Computed values

1. KCoO₂ (space group P4/nmm), temperature: 600 K: r2SCAN+U median free path (heat carriers) 8.6 nm, median speed (heat carriers) 2.9 km/s, median lifetime (heat carriers) 2.7 ps
2. Ca2W3O8 (space group Cm), at 600 K: r2SCAN+U median free path (heat carriers) 30 nm, median speed (heat carriers) 3.0 km/s, median lifetime (heat carriers) 8.7 ps
3. CaCuN (space group P4₂/mmc), temperature: 600 K: r2SCAN median free path (heat carriers) 5.4 nm, median speed (heat carriers) 3.0 km/s, median lifetime (heat carriers) 1.9 ps
4. CsIn7S9 (space group Pmmn), at 600 K: r2SCAN+rVV10 median free path (heat carriers) 3.8 nm, median speed (heat carriers) 1.5 km/s, median lifetime (heat carriers) 3.1 ps
5. MgBeSn₂As₄ (space group I-4), temperature: 600 K: r2SCAN+rVV10 median free path (heat carriers) 92 nm, median speed (heat carriers) 2.2 km/s, median lifetime (heat carriers) 37 ps
6. InAs (indium(III) arsenide), temperature: 600 K: r2SCAN+rVV10 median free path (heat carriers) 170 nm, median speed (heat carriers) 2.2 km/s, median lifetime (heat carriers) 69 ps
7. Nd₃AgSiS₇ (space group P6₃), temperature: 300 K: r2SCAN median free path (heat carriers) 30 nm, median speed (heat carriers) 2.4 km/s, median lifetime (heat carriers) 14 ps
8. SrSnSiO₅ (space group C2/c), temperature: 600 K: r2SCAN median free path (heat carriers) 2.3 nm, median speed (heat carriers) 2.6 km/s, median lifetime (heat carriers) 0.91 ps
9. CoSbAsO₆ (space group P-31c), temperature: 300 K: r2SCAN+U median free path (heat carriers) 52 nm, median speed (heat carriers) 3.5 km/s, median lifetime (heat carriers) 13 ps
10. Ba₅Y₈Mn₄O₂₁ (space group I4/m), temperature: 600 K: r2SCAN+U median free path (heat carriers) 18 nm, median speed (heat carriers) 2.8 km/s, median lifetime (heat carriers) 4.7 ps
11. MgInAlO₄ (space group P4₁22), temperature: 300 K: r2SCAN median free path (heat carriers) 120 nm, median speed (heat carriers) 4.1 km/s, median lifetime (heat carriers) 26 ps
12. Co20Al3B6 (space group Fm-3m), at 300 K: r2SCAN median free path (heat carriers) 42 nm, median speed (heat carriers) 3.4 km/s, median lifetime (heat carriers) 9.4 ps